DFT results

Zr6GaTe [I4/mmm] by r²SCAN -> calculated Eg 0.00 eV
BiLa4AsS2 [P2/m, no. 10] by r2SCAN+rVV10 -> calculated Eg 0.00 eV
Zr5NiPb3 [P63/mcm] by r²SCAN -> calculated Eg 0.00 eV
YCeS2F2 [P4mm, no. 99] by r²SCAN -> calculated Eg 0.00 eV
RhHg2KF8 [P2/m, no. 10] by HSE -> calculated Eg 2.58 eV
Pd2Ca3Si2 [Pbcm, no. 57] by r²SCAN -> calculated Eg 0.00 eV
In6Sc5Y [Immm, no. 71] by r²SCAN -> calculated Eg 0.00 eV
UKCl6 [C2, no. 5] by r2SCAN+U -> calculated Eg 2.45 eV